DFT results

According to DD-r2SCAN, Sn on La's site in hexagonal La2O3 (space group P-3m1) (net spin 0 μB at charge +1 and 1 μB at charge 0, in a metastable form at charge +1) (remark: one charge is never the lowest (negative U); the host also self-traps holes; such barriers missed their lab check, and real ones can be far lower) has a classical hole-capture energy barrier from the crossing of the configuration-coordinate curves, initial charge 0 of 1.04 eV and an activation barrier for capture of a hole at charge 0, Marcus model of 0.61 eV. At the r2SCAN level, Cu on Y's site in cubic Y2O3 (space group Ia-3) (on the Y site with 6 O neighbours at a mean 2.28 Å, net spin 2 μB at charge 0 and 1 μB at charge -1, in a metastable form at charge 0) (remark: the host also self-traps holes; from an extrapolated curve; such barriers missed their lab check, and real ones can be far lower) shows a classical hole-capture energy barrier from the crossing of the configuration-coordinate curves, initial charge -1 of 0.01 eV. According to HSE06, C on Si's site next to interstitial H in zinc-blende SiGe (space group F-43m) (an ordered alloy, net spin 1 μB at charge 0 and 0 μB at charge -1, in a metastable form at charge -1) (remark: the same atoms are lower as another defect; from an extrapolated curve; such barriers missed their lab check, and real ones can be far lower) has a classical hole-capture energy barrier from the crossing of the configuration-coordinate curves, initial charge -1 of 0.46 eV. At the HSE06 level, N on O's site in monoclinic ZrO2 (space group P21/c) (on the O site with 4 Zr neighbours at a mean 2.21 Å, net spin 1 μB at charge 0 and 0 μB at charge -1, in a metastable form at charge 0) (remark: one charge is never the lowest (negative U); the host also self-traps holes; from an extrapolated curve; such barriers missed their lab check, and real ones can be far lower) shows a classical hole-capture energy barrier from the crossing of the configuration-coordinate curves, initial charge -1 of 0.04 eV.